First-principles data

With DFT-r2SCAN, we obtain for Pd on Ni's site in Ni3Si in Pm-3m a QTAIM atomic charge q(Pd) of -0.58 e, a magnetic moment on the Pd atom of 0.01 μ_B, a relaxation volume ΔV_rel of 5.5 Å^3, a closest Pd-Ni contact of 2.51 angstrom and a closest Pd-Si contact of 2.51 angstrom.
Calculations on Pd on the Al site in Nb-Al compound NbAl3 in I4/mmm (energetically preferred site among the inequivalent ones) with DFT-r2SCAN yield a QTAIM atomic charge q(Pd) of -2.14 e, a magnetic moment on the Pd atom of 0 μ_B, a relaxation volume ΔV_rel of 1.5 Å^3, a closest Pd-Al contact of 2.64 angstrom and a closest Pd-Nb contact of 2.96 angstrom.
With DFT-r2SCAN, we obtain for interstitial Pd (Pd_i) diffusion in titanium carbide TiC in Fm-3m a Bader charge of Pd in the lowest-energy configuration of -0.58 e, a μ(Pd) in the lowest-energy state of 0 μ_B, a ΔV_rel (ground state) of 21.0 Å^3, a minimum Pd-C distance in the ground state of 2.09 angstrom and a minimum Pd-Ti distance in the ground state of 2.36 angstrom.